At the DFT (r2SCAN) level, La4 Ni1 Pd3 in Pmm2, No. 25 shows a spectral width of the indefinite-permittivity range of 0.00 eV and an average imaginary part of the interband relative permittivity (800–2500 nm) of 21.